Computed values

Calculations on the (114) surface plane of ErPt₅Ga₂ (space group #139) with RPBE (remark: on (114), C next to Pt, O to Er and Pt) yield a dissociative adsorption barrier of gas-phase CO₂ (RPBE) of 0.58 eV, a RPBE energy barrier for CO₂ dissociation from the molecularly adsorbed state of 1.09 eV, a DFT-RPBE transition state energy for dissociative chemisorption of CO₂ of 0.58 eV and a final-state energy EFS for CO₂ dissociation (adjacent fragments, RPBE) of 0.33 eV. With r2SCANh, we obtain for HfNiGe (space group #216) a calculated Eg of 1.00 eV.